Calculated properties

| crystal | space group | system | method | remark | result |
|---|---|---|---|---|---|
| addition OsO$_4$(g) + BCl$_3$(g) → OsO$_3$(BCl$_2$O)Cl(g) | - | - | CCSD(T)//ωB97X-D3(BJ) | not checked against measurements; DFT didn't confirm the whole path; its basis overbinds saddles with such heavy atoms, so the barrier is probably too low | 298 K enthalpy of the transition structure for elementary step 1 of 2 on the singlet PES relative to infinitely separated reactants 23.8 kJ/mol |
| monoclinic ZrO$_2$ | P2$_1$/c | complex of a C substitutional on O and a Cl substitutional on O, charge 0, spin 1/2, on the O site with 4 Zr at a mean 2.21 Å and the O site with 3 Zr at a mean 2.09 Å, about C1 symmetry, nucleus: Zr with 5 O at 2.06 to 2.26 Å, 1 C at 2.31 Å and 1 Cl at 2.43 Å, 2.31 Å from the atom with the most spin | PBEsol on HSE06 geometries | this charge is never the stable one | quadrupole interaction constant eQV_zz/h for zirconium-91 -24.0 MHz; N↑ − N↓ in the atom's Voronoi cell 0.034 electrons |
| O vacancy with added 2 F near the interface of amorphous HfO$_2$ on amorphous SiO$_2$ (model 2) | - | at a depth of 1.0 Å in amorphous HfO$_2$ from interface 1 | HISS | one site in one model; shallow levels aren't counted | stable charge q between the valence and conduction band edges of a-HfO$_2$ 0.00 e |
| α-Al$_2$O$_3$ | R$\bar{3}$c | complex of a C substitutional on O and a Cl substitutional on O, most stable configuration of each charge state | HSE06 | the supercell may bias an open shell's anisotropy; not checked against measurements | formation energy sensitivity to equibiaxial tensile strain in the (001) plane for the defect with charge 0, ∂E$_{form}$/∂ε -445 meV/%; strain derivative of the defect formation energy for uniaxial stress along [100] (tensile strain positive), charge state 0, minimum over defect orientations -167 meV/%; dE_f/dε for uniaxial stress ∥ [100] (ε > 0 in tension, q = 0, max. over orientations) -143 meV/% |
| an Al vacancy near the interface of SiO2 on the polar faces of Al0.25Ga0.75N | - | 1.4 Å into the Al0.25Ga0.75N from interface 2, the N face, (000-1), of Al0.25Ga0.75N against SiO2, at a site bonded to 4 N, Fermi level at the VBM of Al0.25Ga0.75N, against fcc Al | r2SCAN | one site in one model; the defect moves or rebonds away from this site; includes a wider rearrangement of the stack; not checked against measurements | E$_f$ (q = +3) 6.64 eV; E$_f$ (q = +1) 7.58 eV; E$_f$ (q = 0) 9.04 eV |
| MgO(111) with a bridging OH density of 13.1 nm⁻² | - | band of the O-H stretch of weakly hydrogen-bonded OH bonded to three Mg (2 modes per cell) at the reacting site after the step O-H* + Hf(NMe2)4 → O-Hf(NMe2)3* + HNMe2, cell covering 0.9 square nanometres | PBEsol | not checked against measurements; the product may have lower forms | per-cell infrared absorption intensity for light polarized normal to the surface 55 km/mol |
| added bromine atom in amorphous W$_2$N | - | in one cell, at the highest saddle of the easiest endless path, with nearby atoms W 2.37, W 2.38, W 2.43, N 2.46, N 2.50, W 2.92, W 3.00 Å away | r2SCAN | a learned potential made the glass; no mode is imaginary here, as the unstable one also moves the host | lowest of the three normal-mode frequencies of bromine in a rigid host 115 cm⁻¹; second-highest of the three vibrational frequencies of Br in the frozen host 240 cm⁻¹; ν$_{max}$ of the three Br modes (host fixed) 328 cm⁻¹ |
| adsorbed Si$_2$H$_6$ on clean GaN(10$\bar{1}$0) | - | not dissociated, surface concentration 1.01E14 cm-2 | r2SCAN+rVV10 | at best metastable, as a reacted form is lower in r2SCAN+rVV10; some Bader basins are ill defined | net charge of the adsorbed species by Bader partitioning 0.01 e |
| an extra Ag atom in amorphous GeSe | - | charge +1, Fermi level at mid-gap, mean over cells' lowest sites | DD-PBE0 on r2SCAN geometries | not checked against measurements; a learned potential made the glass | dissolution energy with respect to a free Ag atom -2.34 eV |
| gas-phase dissociative ionization e⁻ + MnCp(CO)(OH2) → MnCp(CO) + H2O⁺ + 2 e⁻ | - | - | ωB97M-V//ωB97X-D3(BJ) | not checked against measurements; a ground state's spin is unsure | thermodynamic energy threshold E$_{thr}$ at 0 K 12.78 eV |
| CdSe | F$\bar{4}$3m | tensile axis ∥ [100], all other σ$_{ij}$ = 0 | r2SCAN | - | true tensile stress at 1% strain 0.26 GPa; true tensile stress at 2.5% strain 0.65 GPa; true tensile stress at 5% strain 1.44 GPa; true tensile stress at 7.5% strain 2.32 GPa; true tensile stress at 10% strain 3.30 GPa; true tensile stress at 12.5% strain 4.39 GPa |
| amorphous In-Ga-Zn oxide (In:Ga:Zn = 1:1:2) | - | In atom (bonded to 4 O; to 5 O without the defect; 2.28 Å from the defect) at an O vacancy (charge +2; the missing O was bonded to 2 In and 1 Ga; nearest metals In at 2.3 Å, In at 2.3 Å, Ga at 3.2 Å, Ga at 3.3 Å and Ga at 3.3 Å) | r2SCAN | such values missed their lab check, which had only other elements; a learned potential made the glass; includes a lasting rearrangement of the glass | ¹¹⁵In nuclear quadrupole coupling constant (C_Q) -237 MHz; EFG asymmetry parameter η 0.85 |